compound	space group	case	theory	remark	result
clean (110) surface of molybdenum	-	reaction [C6H5O]* + MoCl5 → Cl* + [C6H5O]MoCl4* at a full inhibitor layer of phenol (bound by phenol → C6H5O* + ½ H2; 2.6 per nm²), 1.54 nm² cell	r2SCAN+rVV10	not checked against measurements	ETS relative to the separated reactants -0.94 eV; reaction energy from the separated reactants to the adsorbed products -0.97 eV
the gas-phase ligand exchange Ir(MeCp)(chd) + AlCl3 → Ir(chd)Cl + Al(MeCp)Cl2	-	chd: 1,3-cyclohexadiene	PBE0-D3(BJ)//ωB97X-D3(BJ)	not checked against measurements	ΔHr(T = 298 K) 144.1 kJ/mol
hydroxylated anatase TiO2(001), with 4.7 terminal OH per nm²	-	reaction O-H* + ZnEt2 → O-ZnEt* + C2H6 (first ligand exchange), 1.28 nm² cell	HSE06-D3(BJ)//r2SCAN+rVV10	not checked against measurements	adsorption energy of the reactant before it reacts (negative values mean binding) -0.76 eV; reaction energy with both reactants and products at infinite separation -1.82 eV; energy of the adsorbed products relative to the separated reactants, before desorption -2.06 eV; desorption energy of the gaseous product 0.24 eV
α-cristobalite SiO2(101) with 4.9 single silanols per nm²	-	C atom (in C6H15O3Si; bonded to 2 H, O and C; one of 3 alike) of the adsorbed product of the step O-H* + Si(OEt)4 → O-Si(OEt)3* + EtOH, coverage 0.61 per nm²	HSE06 ΔSCF on r2SCAN+rVV10 geometries	not checked against measurements; the product may have lower forms	core-level C 1s binding-energy shift (relative to C bonded to 2 H, O and C in gaseous Si(OEt)4) 0.21 eV
gaseous AlH2(OSiH3)⁺	-	doublet, cation of: dihydrido(siloxo)aluminium	ωB97X-D3(BJ)	-	ZPE correction 1.094 eV; lowest harmonic wavenumber ν̃_min 86 cm⁻¹; largest harmonic wavenumber 2333 cm⁻¹
low-density non-crystalline InGaZnO4 (mass density 4.75 g/cm³)	-	O atom (bonded to 1 In, 1 Ga and 1 Zn; 3.78 Å from the defect) at an O vacancy (charge +2; the missing O was bonded to 3 In; nearest metals In at 2.2 Å, In at 2.3 Å, In at 2.6 Å, Ga at 3.3 Å and Zn at 3.7 Å)	HSE06 on r2SCAN geometries	such values missed their lab check; a learned potential made the glass; includes a lasting rearrangement of the glass	nuclear quadrupole coupling constant C_Q of ¹⁷O 4.00 MHz
B solute atom at the [001] symmetric tilt Σ5 (310) grain boundary in face-centred cubic Cu	-	most stable interstitial site, one solute atom per 0.81 nm²	r2SCAN	this method missed its lab check	energy change on moving the solute from an interstitial site in bulk Cu to the segregation site -1.65 eV
4H-silicon carbide	P63mc	Ni substituting for Si, 4H polytype, charge -2, spin 1, on the hexagonal site of Si, about C3v symmetry, nucleus: Ni with 4 C at 2.01 to 2.03 Å, part of the defect and with the most spin	r2SCAN on HSE06 geometries	-	integrated spin magnetization in the atom's Voronoi volume 1.372 electrons
wurtzite beryllium oxide	P63mc	defect pair of Cu substituting for Be and a Be vacancy, in the lowest form on its migration path	PBEsol	a rival form or path lies close; not checked against measurements	relaxation volume for q = -2, EF at the VBM 12.5 Å³; relaxation volume for q = -2, EF at the CBM -2.9 Å³
O vacancy with 2 added H atoms near the amorphous Al2O3/bixbyite In2O3(001) interface	-	4.7 Å into the bixbyite In2O3 from interface 1	HSE06	one site in one model; the passivant doesn't stay bonded at the defect; this method missed its lab check	isotropic HFCC (115In) of the atom with the largest spin population, charge state +3 1052.2 MHz
MgO	Fm-3m	vacancy of Mg next to a vacancy of Mg, in its lowest form at each charge	HSEsol	the pair may not be bound; the supercell may bias an open shell's anisotropy; not checked against measurements	lowest (most negative or least positive) strain derivative of the formation energy among defect orientations, (001) biaxial tension, charge state -3, Fermi level at the valence band maximum -157 meV/%; largest (most positive) strain derivative of the formation energy among defect orientations, (001) biaxial tension, charge state -3, Fermi level at the valence band maximum -145 meV/%; minimum ∂E_form/∂ε over orientations, uniaxial tension along [110] with lateral relaxation, charge state -3, Fermi level at Ev -91 meV/%; max ∂E_form/∂ε for [110] uniaxial stress, tension positive, maximum taken over orientations, charge state q = -3, εF = VBM -43 meV/%
model native oxide of W: a-WO3, 4.1 OH nm⁻²	-	reaction O-[C3H9Si]* + Ru(EtCp)2 → O-Ru(EtCp)* + [C3H9Si]EtCp (Ru(EtCp)2 = bis(ethylcyclopentadienyl)ruthenium) at a full inhibitor layer of (dimethylamino)trimethylsilane (bound by SiMe3(NMe2) + H* → SiC3H9* + C2H7N; 2.7 per nm²), 1.46 nm² cell	HSE06-D3(BJ)//r2SCAN+rVV10	not checked against measurements; from a constrained structure, not a true saddle; one patch of a glass that a learned potential made	ETS relative to the separated reactants 4.68 eV; Ea from the adsorbed state 5.43 eV